Calculated properties

We ran HSE06 on Cu2CdGeSTe3 (space group Cm) (remark: doubtful) and found that its electron effective mass is 0.11 m_e.
When In₃GaAl₂Sb₆ (space group P4̄m2) is calculated with PBEsol (remark: doubtful: the gap is so narrow that the bands may be inverted), the electron effective mass is 0.02 m_e.
We ran r²SCAN on Mg₆CdO₇ (space group R3̄m) and found that its electron effective mass is 0.66 m_e.
We ran PBEsol on LiAgSc2Te4 (space group I-4) and found that its electron effective mass is 1.22 m_e.
When Li2AlInSe4 (space group I-4) is calculated with PBEsol, the electron effective mass is 0.25 m_e.
When AgMnAlTe₃ (space group Cm) is calculated with r2SCAN+rVV10 (remark: not the ground state; doubtful), the electron effective mass is 0.52 m_e.
When Ra₂ZnTeO₆ (space group Fm3̄m) is calculated with HISS, the electron effective mass is 0.26 m_e.
We ran PBEsol on MgCdPbSiPAs3 (space group P1) (remark: doubtful: the gap is so narrow that the bands may be inverted) and found that its electron effective mass is 0.04 m_e.